Simulation summary

Calculations on wilkmanite (trinickel tetraselenide) with DFT-r2SCAN yield a current spin polarization (I_maj − I_min)/(I_maj + I_min) of 37 %, a lowest intraband plasma frequency over all polarization directions of 3.18 eV, an intraband plasma frequency maximised over crystal directions of 3.54 eV, a resistivity × mean free path (ρλ) of 20.8 10⁻¹⁶ Ω m², a best-axis resistivity scaling figure of merit ρ_0 × λ of 18.8 10⁻¹⁶ Ω m² and a ρλ along the worst axis of 22.4 10⁻¹⁶ Ω m². Calculations on Ni₅GaAl₂ in Cmmm, #65 with DFT-r2SCAN yield a current spin polarization (I_maj − I_min)/(I_maj + I_min) of 0.00 %, a lowest intraband plasma frequency over all polarization directions of 3.61 eV, an intraband plasma frequency maximised over crystal directions of 4.39 eV, a resistivity × mean free path (ρλ) of 13.1 10⁻¹⁶ Ω m², a best-axis resistivity scaling figure of merit ρ_0 × λ of 10.9 10⁻¹⁶ Ω m² and a ρλ along the worst axis of 16.9 10⁻¹⁶ Ω m². With DFT-r2SCAN, we obtain for V3Te in Pm-3n a current spin polarization (I_maj − I_min)/(I_maj + I_min) of 0.00 %, a lowest intraband plasma frequency over all polarization directions of 3.80 eV, an intraband plasma frequency maximised over crystal directions of 3.80 eV, a resistivity × mean free path (ρλ) of 12.6 10⁻¹⁶ Ω m², a best-axis resistivity scaling figure of merit ρ_0 × λ of 12.6 10⁻¹⁶ Ω m² and a ρλ along the worst axis of 12.6 10⁻¹⁶ Ω m². Calculations on ordered Hf₀.₂₅Ti₀.₇₅N in Cmmm, #65 with DFT-r2SCAN yield a current spin polarization (I_maj − I_min)/(I_maj + I_min) of 0.00 %, a lowest intraband plasma frequency over all polarization directions of 6.61 eV, an intraband plasma frequency maximised over crystal directions of 6.95 eV, a resistivity × mean free path (ρλ) of 7.3 10⁻¹⁶ Ω m², a best-axis resistivity scaling figure of merit ρ_0 × λ of 7.1 10⁻¹⁶ Ω m² and a ρλ along the worst axis of 7.6 10⁻¹⁶ Ω m². Calculations on Au₃Tl₂Te₂ in I2₁3, #199 with r²SCAN+rVV10 yield a current spin polarization (I_maj − I_min)/(I_maj + I_min) of 0.00 %, an rms group velocity of electrons at the Fermi energy of 6.62 10⁵ m/s, a lowest intraband plasma frequency over all polarization directions of 3.22 eV, a resistivity × mean free path (ρλ) of 32.9 10⁻¹⁶ Ω m², a best-axis resistivity scaling figure of merit ρ_0 × λ of 32.9 10⁻¹⁶ Ω m² and a ρλ along the worst axis of 32.9 10⁻¹⁶ Ω m². Calculations on ZrAl₂Ge in I4/mmm, #139 with r²SCAN+rVV10 yield a current spin polarization (I_maj − I_min)/(I_maj + I_min) of 0.00 %, an rms group velocity of electrons at the Fermi energy of 5.86 10⁵ m/s, a lowest intraband plasma frequency over all polarization directions of 4.17 eV, a resistivity × mean free path (ρλ) of 14.7 10⁻¹⁶ Ω m², a best-axis resistivity scaling figure of merit ρ_0 × λ of 12.1 10⁻¹⁶ Ω m² and a ρλ along the worst axis of 16.5 10⁻¹⁶ Ω m². Calculations on TiCo4Al3 in I4/mmm with DFT-r2SCAN yield a current spin polarization (I_maj − I_min)/(I_maj + I_min) of 0.00 %, a lowest intraband plasma frequency over all polarization directions of 0.77 eV, an intraband plasma frequency maximised over crystal directions of 4.74 eV, a resistivity × mean free path (ρλ) of 17.3 10⁻¹⁶ Ω m², a best-axis resistivity scaling figure of merit ρ_0 × λ of 11.7 10⁻¹⁶ Ω m² and a ρλ along the worst axis of 379.4 10⁻¹⁶ Ω m². With DFT-r2SCAN, we obtain for SrZnGa in P6₃/mmc, #194 a current spin polarization (I_maj − I_min)/(I_maj + I_min) of -24 %, a lowest intraband plasma frequency over all polarization directions of 4.33 eV, an intraband plasma frequency maximised over crystal directions of 4.57 eV, a resistivity × mean free path (ρλ) of 15.3 10⁻¹⁶ Ω m², a best-axis resistivity scaling figure of merit ρ_0 × λ of 15.0 10⁻¹⁶ Ω m² and a ρλ along the worst axis of 16.0 10⁻¹⁶ Ω m². With DFT-r2SCAN, we obtain for WRu₃ in P6₃/mmc, #194 a current spin polarization (I_maj − I_min)/(I_maj + I_min) of 0.00 %, a lowest intraband plasma frequency over all polarization directions of 4.73 eV, an intraband plasma frequency maximised over crystal directions of 6.41 eV, a resistivity × mean free path (ρλ) of 7.3 10⁻¹⁶ Ω m², a best-axis resistivity scaling figure of merit ρ_0 × λ of 5.0 10⁻¹⁶ Ω m² and a ρλ along the worst axis of 9.7 10⁻¹⁶ Ω m². With r²SCAN+rVV10, we obtain for Tl5Hg2Te5 in C2/m a current spin polarization (I_maj − I_min)/(I_maj + I_min) of 0.00 %, an rms group velocity of electrons at the Fermi energy of 5.40 10⁵ m/s, a lowest intraband plasma frequency over all polarization directions of 2.06 eV, a resistivity × mean free path (ρλ) of 55.2 10⁻¹⁶ Ω m², a best-axis resistivity scaling figure of merit ρ_0 × λ of 44.8 10⁻¹⁶ Ω m² and a ρλ along the worst axis of 62.7 10⁻¹⁶ Ω m². Calculations on Sc₃GeAs₂ in Immm, #71 with DFT-r2SCAN yield a current spin polarization (I_maj − I_min)/(I_maj + I_min) of 0.00 %, a lowest intraband plasma frequency over all polarization directions of 3.22 eV, an intraband plasma frequency maximised over crystal directions of 4.30 eV, a resistivity × mean free path (ρλ) of 21.4 10⁻¹⁶ Ω m², a best-axis resistivity scaling figure of merit ρ_0 × λ of 16.8 10⁻¹⁶ Ω m² and a ρλ along the worst axis of 29.0 10⁻¹⁶ Ω m². Calculations on NbSi₂ (niobium disilicide) in Cmcm, #63 with DFT-r2SCAN yield a current spin polarization (I_maj − I_min)/(I_maj + I_min) of 0.00 %, a lowest intraband plasma frequency over all polarization directions of 3.63 eV, an intraband plasma frequency maximised over crystal directions of 4.45 eV, a resistivity × mean free path (ρλ) of 15.5 10⁻¹⁶ Ω m², a best-axis resistivity scaling figure of merit ρ_0 × λ of 13.4 10⁻¹⁶ Ω m² and a ρλ along the worst axis of 19.3 10⁻¹⁶ Ω m².